First-principles data

According to r²SCAN+U+rVV10, Ti₃Br₇Cl in Cm has a hole mass (along a) of 0.82 m_e, a hole mass (along b) of 2.9 m_e and a hole mass (along c) of 14 m_e.
At the r2SCAN level, Sc₃TlK₂F₁₂ in R-3m shows a hole mass (in the ab plane) of 8.6 m_e and a hole mass (along c) of 6.0 m_e.
At the r²SCAN+rVV10 level, KRb₃Po₂ in P-4m2 shows a hole mass (in the ab plane) of 18 m_e and a hole mass (along c) of 9.4 m_e.
At the r2SCAN level, RbInSe₂O₈ in R-3 shows a hole mass (in the ab plane) of 5.6 m_e and a hole mass (along c) of 3.6 m_e.